Calculated properties

Calculations on Nb7O12F9 in R-3 with DFT-r2SCAN yield a ρ of 3.91 g/cm3, a formation energy ΔE_cp relative to the most competing phases of -3 meV per atom, a cohesive energy E_c of 6.23 eV per atom and a total density of states (TDOS) at E_F of 0.19 per eV per atom. In experiments on ZrB2 (P6/mmm), the density is 6.09 g/cm³ (AlB2 type, X-ray density). Calculations on AlB2-type ZrB2 with DFT-r2SCAN yield a ρ of 6.08 g/cm3, a formation energy ΔE_cp relative to the most competing phases of -280 meV per atom and a total density of states (TDOS) at E_F of 0.09 per eV per atom. Calculations on monoclinic LaGd2AcCu2TiO10 in P21 with r2SCAN+U yield a ρ of 7.79 g/cm3. Calculations on cubic CdTe2 in Pa-3 with r2SCAN+rVV10 yield a ρ of 6.60 g/cm3, a formation energy ΔE_cp relative to the most competing phases of 42 meV per atom and a cohesive energy E_c of 2.40 eV per atom. Calculations on cubic TmGaF6 in Fm-3m with DFT-r2SCAN yield a ρ of 4.53 g/cm3 and a formation energy ΔE_cp relative to the most competing phases of 32 meV per atom. With DFT-r2SCAN, we obtain for tetragonal Fe3Ru3Al4Si6 in P-4n2 a ρ of 6.06 g/cm3, a formation energy ΔE_cp relative to the most competing phases of 60 meV per atom and a cohesive energy E_c of 5.17 eV per atom. With DFT-r2SCAN, we obtain for tetragonal MoGa5 in I4/m a ρ of 6.68 g/cm3, a cohesive energy E_c of 3.40 eV per atom and a total density of states (TDOS) at E_F of 0.228 per eV per atom. With DFT-r2SCAN, we obtain for tetragonal TaNb5InSb in P4mm a ρ of 9.71 g/cm3, a formation energy ΔE_cp relative to the most competing phases of 110 meV per atom, a cohesive energy E_c of 5.74 eV per atom and a total density of states (TDOS) at E_F of 0.75 per eV per atom.